Simulation summary

* In substituted at the Ti position in non-crystalline TiN, averaged over the different sites: DFT (r2SCAN) (remark: not checked against measurements; a learned potential made the glass; sites were chosen for an easy hop of the host's atom) Eb(solute–V_Ti), neighbouring pair, positive for attraction 0.17 eV
* Ta on Ti's site in amorphous Ti42C17N41, mean over sites: RPBE on r²SCAN geometries (remark: not checked against measurements; a learned potential made the glass; sites were chosen for an easy hop of the host's atom) Eb(solute–V_Ti), neighbouring pair, positive for attraction 0.09 eV, barrier to jump into a neighbouring Ti vacancy 1.84 eV, excess activation energy of vacancy-mediated hopping over Ti's own (hop barrier difference less vacancy binding) 0.42 eV
* Ag substituted at the Ti position in non-crystalline Ti42Si8N50, averaged over the different sites: DFT (r2SCAN) (remark: not checked against measurements; a learned potential made the glass; some hops differ from the host atom's; sites were chosen for an easy hop of the host's atom) Eb(solute–V_Ti), neighbouring pair, positive for attraction -0.13 eV
* W substituted at the Ti position in non-crystalline TiN, averaged over the different sites: DFT (r2SCAN) (remark: not checked against measurements; a learned potential made the glass; sites were chosen for an easy hop of the host's atom) Eb(solute–V_Ti), neighbouring pair, positive for attraction -0.04 eV
* Si substituted at the Ti position in non-crystalline Ti35Al15N50, averaged over the different sites: RPBE on r²SCAN geometries (remark: not checked against measurements; a learned potential made the glass; some hops don't start from their lowest state; sites were chosen for an easy hop of the host's atom) Eb(solute–V_Ti), neighbouring pair, positive for attraction 0.49 eV, barrier to jump into a neighbouring Ti vacancy 1.01 eV, excess activation energy of vacancy-mediated hopping over Ti's own (hop barrier difference less vacancy binding) -0.05 eV
* Rh substituted at the Ti position in non-crystalline TiSi, averaged over the different sites: DFT (r2SCAN) (remark: not checked against measurements; a learned potential made the glass; some hops differ from the host atom's; some hops don't start from their lowest state; sites were chosen for an easy hop of the host's atom) Eb(solute–V_Ti), neighbouring pair, positive for attraction -0.11 eV, excess activation energy of vacancy-mediated hopping over Ti's own (hop barrier difference less vacancy binding) -0.06 eV
* Rh on Ti's site in amorphous TiB2, mean over sites: PBEsol on r²SCAN geometries (remark: not checked against measurements; a learned potential made the glass; some hops differ from the host atom's; sites were chosen for an easy hop of the host's atom) Eb(solute–V_Ti), neighbouring pair, positive for attraction 0.02 eV, excess activation energy of vacancy-mediated hopping over Ti's own (hop barrier difference less vacancy binding) -0.41 eV
* Cu substituted at the Ti position in non-crystalline Ti38B25N37, averaged over the different sites: DFT (r2SCAN) (remark: not checked against measurements; a learned potential made the glass; sites were chosen for an easy hop of the host's atom) Eb(solute–V_Ti), neighbouring pair, positive for attraction -0.04 eV, barrier to jump into a neighbouring Ti vacancy 0.32 eV, excess activation energy of vacancy-mediated hopping over Ti's own (hop barrier difference less vacancy binding) -0.63 eV
* Ru substituted at the Ti position in non-crystalline TiN, averaged over the different sites: RPBE on r²SCAN geometries (remark: not checked against measurements; a learned potential made the glass; only 2 sites gave a value; sites were chosen for an easy hop of the host's atom) Eb(solute–V_Ti), neighbouring pair, positive for attraction -0.05 eV
* Hf substituted at the Ti position in non-crystalline Ti42C17N41, averaged over the different sites: RPBE on r²SCAN geometries (remark: not checked against measurements; a learned potential made the glass; some hops differ from the host atom's; sites were chosen for an easy hop of the host's atom) Eb(solute–V_Ti), neighbouring pair, positive for attraction 0.22 eV, excess activation energy of vacancy-mediated hopping over Ti's own (hop barrier difference less vacancy binding) -0.14 eV
* Ru substituted at the Ti position in non-crystalline Ti42C17N41, averaged over the different sites: PBEsol on r²SCAN geometries (remark: not checked against measurements; a learned potential made the glass; sites were chosen for an easy hop of the host's atom) Eb(solute–V_Ti), neighbouring pair, positive for attraction 0.17 eV, barrier to jump into a neighbouring Ti vacancy 1.44 eV, excess activation energy of vacancy-mediated hopping over Ti's own (hop barrier difference less vacancy binding) -0.11 eV
* In substituted at the Ti position in non-crystalline Ti42C17N41, averaged over the different sites: RPBE on r²SCAN geometries (remark: not checked against measurements; a learned potential made the glass; some hops differ from the host atom's; sites were chosen for an easy hop of the host's atom) Eb(solute–V_Ti), neighbouring pair, positive for attraction 0.73 eV